Computed values

Within hybrid DFT (HSE06), Ti_i in 4H-SiC (#186) (4H polytype, charge +2, spin 1, about C3v symmetry, nucleus: Ti with 6 C at 2.09 to 2.34 Å and 6 Si at 2.22 to 2.53 Å, part of the defect and with the most spin) (remark: transition-metal guests' couplings missed their lab check; the orbital term is left out, and may be large) is found to have an A_dip(⁴⁷Ti) (A∥ = A_iso + 2A_dip) of 3.53 MHz.
Within DD-PBE0 on HSE06 geometries, Ti_Ga in wurtzite GaN (charge 0, spin 1/2, about Cs symmetry, nucleus: Ti with 4 N at 1.99 to 2.04 Å, part of the defect and with the most spin) (remark: transition-metal guests' couplings missed their lab check; the orbital term is left out, and may be large) is found to have an A_dip(⁴⁷Ti) (A∥ = A_iso + 2A_dip) of 15.9 MHz.
Within PBEsol on HSE06 geometries, Ti_i in beta-Si3N4 (charge +2, spin 1, about S6 symmetry, nucleus: Ti with 6 N at 2.39 Å, part of the defect and with the most spin) (remark: transition-metal guests' couplings missed their lab check; the orbital term is left out, and may be large) is found to have an A_dip(⁴⁷Ti) (A∥ = A_iso + 2A_dip) of -0.06 MHz.
Within PBEsol on HSE06 geometries, interstitial H in rutile TiO2 (P42/mnm) (charge 0, spin 1/2, about C1 symmetry, nucleus: Ti with 6 O at 1.97 to 2.12 Å, with the most spin) (remark: hardly checked against measurements for such a metal; the orbital term is left out, and may be large) is found to have an A_dip(⁴⁷Ti) (A∥ = A_iso + 2A_dip) of 6.61 MHz.